Calculated properties

L12 CrPt3 (Pm-3m, cubic), dilute Al impurity by r2SCAN (remark: it replaces Cr; with a chemical potential of -1.19 eV for the replaced atom) => heat of solution from its element -2.66 eV
Lu3Cu4Si4 (Immm), (001) surface, ending in LuSi2 over Lu by r2SCAN => work function 4.5 eV